Crystal  Theory  Remark  Change in slab magnetic moment [μB]
single Mn dopant replacing a host atom 2.5 Å under the Mo(111) surface  rev-vdW-DF2  its moment differs between functionals, so its structure may too  0.2